Calculated properties

Task: estimate the rev-vdW-DF2 result for the TS geometry for migration of atomic fluorine into the IrSi(011) surface terminated by Si (axes b < a < c, the most weakly bound atom of an adsorbed layer of 5.1 F atoms/nm² (4 per cell), with the others left on the surface, between its most stable site up to 2.15 Å deep and that 2.15 to 4.3 Å deep) (remark: a whole plane shifted sideways, so it may depend on the slab's size).
Answer: vibrational frequency of F in the fixed host (lower of two modes across the path) 291 cm⁻¹ and vibrational frequency of F in the fixed host (higher of two modes across the path) 476 cm⁻¹

Task: estimate the rev-vdW-DF2 result for interstitial F in the Nb(110) subsurface (most stable subsurface site within 2.15 Å of the surface, 1.6 F per nm²).
Answer: vibrational frequency of F in the fixed host (lowest of three modes) 178 cm⁻¹, vibrational frequency of F in the fixed host (middle of three modes) 202 cm⁻¹ and vibrational frequency of F in the fixed host (highest of three modes) 578 cm⁻¹

Q: What does r²SCAN give for one fluorine atom introduced into the amorphous Ta$_{50}$Si$_{20}$N$_{30}$ structure (in one cell, at the highest saddle of the easiest endless path, with nearby atoms Ta 2.02, Ta 2.27, N 2.36 Å away) (remark: a learned potential made the glass; no mode is imaginary here, as the unstable one also moves the host)?
A: The vibrational frequency of F in the fixed host (lowest of three modes) is 86 cm⁻¹, the vibrational frequency of F in the fixed host (middle of three modes) is 281 cm⁻¹ and the vibrational frequency of F in the fixed host (highest of three modes) is 496 cm⁻¹.